Simulation summary

* TaNb2N3 [Amm2], +2% uniaxial strain along [100]: PBEsol density of states within about 0.4 eV of the Fermi energy 0.192 states/eV per atom
* hexagonal CeCu9Mg2 [P6_3/mmc]: LDA (remark: doubtful) density of states within about 0.4 eV of the Fermi energy 0.895 states/eV per atom
* orthorhombic AuFeSe2 [Amm2]: PBEsol (remark: doubtful) density of states within about 0.4 eV of the Fermi energy 0.601 states/eV per atom
* Zr6AlSiC4 [P-6m2]: r²SCAN density of states within about 0.4 eV of the Fermi energy 0.267 states/eV per atom
* monoclinic Co2Li3NiO6 [C2/m], (001) biaxial strain, ε = +1.6%: r²SCAN (remark: doubtful: the run may have ended in a false, metastable or unconverged electronic or spin state) density of states within about 0.4 eV of the Fermi energy 0.723 states/eV per atom, spin polarization P close to the Fermi level -4.33 %, largest local spin magnetic moment μ_spin 2.659 μB
* monoclinic Si2TaTi [Pm], P = 2.5 GPa: r²SCAN density of states within about 0.4 eV of the Fermi energy 0.482 states/eV per atom
* trigonal Ag2Au9CuIn3 [P3m1], P = 2 GPa: PBE density of states within about 0.4 eV of the Fermi energy 0.322 states/eV per atom
* monoclinic Al3In3N4P2 [Cm]: PBE density of states within about 0.4 eV of the Fermi energy 0.076 states/eV per atom
* Hf2Se3Te [P3m1], P3m1 order with 25% unlike pairs: rev-vdW-DF2 density of states within about 0.4 eV of the Fermi energy 0.176 states/eV per atom
* monoclinic Cd3S2Se [P2/m], (001) biaxial strain, ε = -1.6%: PBE+rVV10L density of states within about 0.4 eV of the Fermi energy 0.094 states/eV per atom
* monoclinic MoSi8W3 [P2/m], (010) biaxial strain, ε = -3.6%: PBEsol density of states within about 0.4 eV of the Fermi energy 0.096 states/eV per atom, total energy per atom referenced to zero strain 71.77 meV per atom, mean in-plane normal stress in the tension-positive convention -26.10 GPa
* Au2CuSn3 [C2/m], -3.6% biaxial strain in the (100) plane: PBEsol density of states within about 0.4 eV of the Fermi energy 0.359 states/eV per atom, total energy per atom referenced to zero strain 26.83 meV per atom, mean in-plane normal stress in the tension-positive convention -5.816 GPa